First-principles data

We ran r2SCAN with spin–orbit coupling on MnPt₆Ag intermetallic in P4/mmm, #123 and found that its magnetocrystalline anisotropy energy per unit volume is -1.79 MJ/m³ and its magnetic anisotropy energy (MAE) is -1.4 meV per magnetic atom. We ran r2SCAN+rVV10 on the cesium lithium neptunium sulfide Cs₃LiNp₃S₈ in R-3m, #166 and found that its magnetic moment is 0.0 μB per atom.